Calculated properties

Q: What does r²SCAN give for Sc₂InGa₂N₅ (space group No. 160) (under 1.5 GPa)?
A: The lattice parameter a is 3.136 angstrom, the unit-cell parameter c is 38.13 angstrom, the mass density is 6.352 g/cm^3, the average distance from each atom to its closest neighbor is 2.195 angstrom, the shortest bond length from Sc to its first coordination sphere is 2.214 angstrom and the longest Sc–X distance (X = first-shell neighbor) is 2.238 angstrom.

Task: estimate the r²SCAN result for Pb3Cd2S3Te2 (space group R3m) (+3% uniaxial strain along [1-100]).
Answer: me* 0.24 mₑ

Task: estimate the PBEsol+DMFT result for La₄CoBiSb (space group No. 38) (uniaxial [100] strain of -1.5%).
Answer: maximum PM-phase persistent d-shell moment 0.087 μ_B, largest instantaneous d-electron local moment 1.380 μ_B and ratio of the quasiparticle effective mass to the band mass 1.032

Task: estimate the GGA-PBEsol result for Pt₃AuSn₈ (space group No. 148) (under 1.5 GPa).
Answer: density of states within about 0.4 eV of the Fermi energy 0.489 states/eV per atom

Q: What does GW (G0W0 from HSE06) give for PbSn₂S₃ (space group No. 164) (at the lattice parameters of PbSn₂Se₃)?
A: The computed band gap is 0.57 eV.

Task: estimate the GGA-PBEsol result for Ni₂PdAgIn₂ (space group No. 38).
Answer: V/N 17.5 Å³/atom

Task: estimate the r²SCAN+D3(BJ) result for CH₃N₃O₂Se (space group No. 2).
Answer: min. optical phonon freq. at Γ (imag. as negative) 49.86 cm^-1

Q: What does r²SCAN give for FeRh₄AgGa₂ (space group No. 123)?
A: The total magnetic moment per atom is 0.61 μB per atom.

Q: What does r²SCANh give for BiGa₂FeO₆ (space group No. 146) (at the lattice parameters of BiIn₂FeO₆)?
A: The computed band gap is 2.33 eV.

Task: estimate the r²SCAN result for In₄SeS (space group No. 38) (+1.5% (001) biaxial strain).
Answer: longest In–X distance (X = first-shell neighbor) 3.194 angstrom and (001) out-of-plane strain -1.020 %

Task: estimate the HSE result for InWN₃ (space group No. 26).
Answer: photon energy at which the absorption coefficient reaches 10 μm⁻¹ 2.538 eV, reflectivity R(λ = 589 nm) 34.81 %, refractive index at 589 nm 3.872, extinction coefficient k at 589 nm 0.151, refractive index at 193 nm 2.215 and extinction coefficient k at 193 nm 1.701

Task: estimate the HSE result for SrPbPBr (space group Pmm2).
Answer: computed band gap 0.80 eV

Task: estimate the r²SCAN+rVV10 result for BaCaMn8As4 (space group P2/m) (remark: doubtful: the cells may be in different spin or electronic states, so their differences needn't come from the stated change).
Answer: density of states within about 0.4 eV of the Fermi energy 0.411 states/eV per atom, near-EF spin polarization -41.34 % and maximum atom-resolved spin moment 4.104 μ_B

Task: estimate the GGA-PBEsol result for Cd4ZnS5 (space group I-4m2).
Answer: bulk elastic modulus 65 GPa

Task: estimate the SevenNet-l3i5 (machine-learned potential) result for yttrium titanium tantalate (space group No. 163).
Answer: V/N 12.8 Å³/atom

Q: What does MACE-MPA-0 (machine-learned potential) give for DyCuPb (space group F-43m)?
A: The enthalpy of formation is -0.42 eV per atom.